Computed values

PBE0-D3(BJ) run on the gas-phase reaction TiCl4(OH2) → TiCl4 + H2O finished: r(Ti-O), leaving ligand, reactant geometry = 2.288 Å, total bond order to the leaving ligand (Wiberg-Mayer analysis) = 0.23, relaxed force constant of the breaking bond = 43 N/m, total Bader charge of the departing ligand in the reactant complex = 0.04 e, vertical bond dissociation energy, electronic energy only = 73 kJ mol⁻¹
PBE0-D3(BJ) run on the gas-phase reaction Ti(OH)(OMe)3 → Ti(OMe)3 + OH finished: r(Ti-O), leaving ligand, reactant geometry = 1.821 Å, total bond order to the leaving ligand (Wiberg-Mayer analysis) = 0.93, relaxed force constant of the breaking bond = 337 N/m, total Bader charge of the departing ligand in the reactant complex = -0.61 e, vertical bond dissociation energy, electronic energy only = 478 kJ mol⁻¹